Computed values

MACE-MPA-0 (machine-learned potential) predicts that Cr2CoC (Pnma) (remark: without LO-TO splitting) has a highest-frequency Γ mode without LO–TO splitting of 517 1/cm. PET-MAD-S 1.6 (machine-learned potential) gives YRhBi2 intermetallic (P4/nmm) (remark: without LO-TO splitting) a highest-frequency Γ mode without LO–TO splitting of 145 1/cm. PET-OMAD-S (machine-learned potential) predicts that CaCuZnAl intermetallic (R3m) (remark: without LO-TO splitting) has a highest-frequency Γ mode without LO–TO splitting of 327 1/cm. MACE-MPA-0 (machine-learned potential) predicts that TiVS3 (P21/m) (remark: without LO-TO splitting) has a highest-frequency Γ mode without LO–TO splitting of 384 1/cm. PET-OMat-S (machine-learned potential) gives the molybdenum indium oxide MoInO4 (P2_1/c) (remark: without LO-TO splitting) a highest-frequency Γ mode without LO–TO splitting of 759 1/cm. DFT-PBEsol gives RuIr2Co intermetallic (I4/mmm) (remark: without LO-TO splitting) a highest-frequency Γ mode without LO–TO splitting of 254 1/cm. rVV10 gives ordered SnS0.5Se1.5 (Cm) (remark: without LO-TO splitting) a highest-frequency Γ mode without LO–TO splitting of 274 1/cm. DFT-PBEsol gives the palladium tin selenide Pd2SnSe3 (P-3m1) (remark: without LO-TO splitting) a highest-frequency Γ mode without LO–TO splitting of 225 1/cm. DFT-PBEsol gives Y6RuGa2 intermetallic (P-62m) (remark: without LO-TO splitting) a highest-frequency Γ mode without LO–TO splitting of 191 1/cm. MACE-MPA-0 (machine-learned potential) gives Ba3Pd2Ge4 (C2/m) (remark: without LO-TO splitting) a highest-frequency Γ mode without LO–TO splitting of 181 1/cm. DFT-PBEsol gives ordered Cd0.2Zn0.8Se0.8Te0.2 (Imm2) (remark: without LO-TO splitting) a highest-frequency Γ mode without LO–TO splitting of 227 1/cm. PET-MAD-S 1.6 (machine-learned potential) gives ordered Ga0.6Al0.4As0.6Sb0.4 (Cm) (remark: without LO-TO splitting) a highest-frequency Γ mode without LO–TO splitting of 347 1/cm.